Simulation summary

Fm-3m LiBr (100) on P42/nmc Zn3P2 (100), coincidence cell 2 by r2SCAN+rVV10 -> interfacial work of separation 0.484 J/m², shortest distance across the interface 2.58 angstrom, dipole potential step across the interface -1.16 eV
Al2Si8C9O (#8) by r2SCAN+rVV10 -> magnetic moment per atom 0.0 μB/atom
PbSn3O8 (P2/m) by HSE06 -> theoretical VBM–CBM gap 1.9 eV
Ga2ZnGeP4 (#111) by r²SCAN -> shear modulus μ 57 GPa, modulus of elasticity in tension 139 GPa